compound & symmetry & case & functional & remark & result \\
\hline
B2PSb & R3m & - & SG4 & - & modulus of rigidity (Hill average) 100.5 GPa; E_VRH 240.4 GPa; elastic stiffness constant C11 266.4 GPa; elastic stiffness constant C12 70.30 GPa; elastic stiffness constant C13 47.45 GPa; elastic stiffness constant C33 322.9 GPa \\
CGeSi3 & C2/m, no. 12 & - & r2SCAN meta-GGA & - & near-Fermi-level density of states (DOS, window half-width ≈ 0.2 eV) 0.076 states/eV per atom \\
InTiF6 & R-3m, no. 166 & - & r2SCAN meta-GGA & without LO-TO splitting & highest-frequency Γ mode without LO–TO splitting 618 cm-1 \\
C6H18N8O6S2 & P-1, no. 2 & -3.6% biaxial strain parallel to (001), zero out-of-plane strain & HSEsol & - & calculated energy band gap 4.06 eV \\
Al2Au5Ca2 & P4/mmm, no. 123 & biaxially strained by -0.5% in the (100) plane & GGA-PBEsol & - & calculated energy band gap 0.00 eV \\
Ag4Y3LaO4 & I4mm, no. 107 & biaxially strained by -2% in the (100) plane & GGA-PBEsol & - & near-Fermi-level density of states (DOS, window half-width ≈ 0.4 eV) 0.210 states/eV per atom; strain energy per atom 8.281 meV/atom; average in-plane stress (tensile positive) -3.592 GPa \\
Mg2Cd3S5 & I-4m2 & - & PBEsol+D3(BJ) & - & conduction-band effective mass 0.19 mₑ \\
C7H5Br2NO2 & P-1, no. 2 & under an applied pressure of 2 GPa & rVV10 & - & calculated energy band gap 2.47 eV \\
Cd2PbSnBr4I4 & P-1, no. 2 & biaxially strained by +0.75% in the (100) plane & r2SCAN+rVV10 & - & reciprocal of the direction-averaged inverse hole effective mass 1.158 mₑ; strain energy per atom 0.373 meV/atom; average in-plane stress (tensile positive) 0.232 GPa \\
Pd4FeNb & Cmmm, no. 65 & - & MACE-MPA-0 (machine-learned potential) & - & modulus of rigidity (Hill average) 68.72 GPa; E_VRH 180.2 GPa; Poisson's ratio (Voigt–Reuss–Hill average) 0.311; longitudinal sound velocity v_l (polycrystalline) 4.888 km/s; transverse acoustic velocity v_T in polycrystalline form 2.558 km/s; Debye temperature from elastic wave velocities 344.4 K \\
TiZr3O & Pm-3m, no. 221 & - & MACE-MPA-0 (machine-learned potential) & - & modulus of rigidity (Hill average) 45.65 GPa; E_VRH 122.0 GPa; elastic stiffness constant C11 166.3 GPa; elastic stiffness constant C12 102.6 GPa; elastic stiffness constant C44 58.08 GPa; Poisson's ratio (Voigt–Reuss–Hill average) 0.336 \\
Zn2Au3AgMg2Ca2 & C2, no. 5 & constrained to the Sr2Mg2AgAu3Zn2 lattice & r2SCAN meta-GGA & - & near-Fermi-level density of states (DOS, window half-width ≈ 0.2 eV) 0.395 states/eV per atom \\
BN & F-43m, no. 216 & - & HSE06+BSE & - & 50th-percentile optical transition energy 11.38 eV \\
Ag2BaGeS3Se & P2_1, no. 4 & biaxially strained by -1% in the (100) plane & GGA-PBEsol & - & calculated energy band gap 0.38 eV \\
MgNaSb & P4/nmm, no. 129 & ε_[110] = -2%, uniaxial & GGA-PBEsol & - & mean transverse normal strain 0.648 % \\
Cu4CaSrO6 & P2_1/m, no. 11 & - & r2SCAN meta-GGA & - & calculated energy band gap 0.15 eV \\
ZrHfMg2N4 & P2/m, no. 10 & - & PET-OMAD-S+D3(BJ) (machine-learned potential) & - & lowest zone-center optical phonon frequency (negative if imaginary) 116.2 cm-1 \\
AgLa2LiO2S2 & P-4m2, no. 115 & - & vdW-DF-C09 & - & V/N 17.7 Å^3/atom \\
SnMnCl6 & P312, no. 149 & - & mTASK & not the ground state; doubtful & reciprocal of the direction-averaged inverse hole effective mass 1.089 mₑ \\
SnTaS3Se & Pm, no. 6 & - & r2SCAN+rVV10 & - & calculated energy band gap 0.00 eV \\
ordered Cd0.625Hg0.375S & P3m1, no. 156 & biaxially strained by +1.6% in the (11-20) plane & GGA-PBEsol & doubtful: the gap is so narrow that the bands may be crossed or inverted & calculated energy band gap 0.14 eV \\
ordered AgCl0.5I0.5 & P3m1, no. 156 & ε_[11-20] = +1%, uniaxial & r2SCAN meta-GGA & - & V/N 31.0 Å^3/atom \\
In2AuNi2 & P3m1, no. 156 & - & HSE06 hybrid DFT & - & V/N 16.9 Å^3/atom \\
Ta4VPd & Amm2 & - & DFT-LDA & - & near-Fermi-level density of states (DOS, window half-width ≈ 0.2 eV) 0.905 states/eV per atom \\